| crystal | symmetry | theory | result |
|---|---|---|---|
| BaPb2O3 | C2/c | DFT (PBEsol) | calculated electronic band gap 1.75 eV |
| WMoIrPt | Pmmm | optPBE-vdW | atomic volume 15.4 Å³ per atom |